Simulation summary

Formula; Symmetry; Case; Method; Remark; Result
Te4O9; No. 148; Sb(Te) (6-fold site), 1 in 8; r2SCAN meta-GGA; -; largest on-site spin moment 0.063 μ_B
BaMg2AgZn; I4mm; (100) surface, 6.8 Å film; DFT (PBEsol); doubtful; near-Fermi-level density of states (DOS, window half-width ≈ 0.2 eV) 0.772 states/eV per atom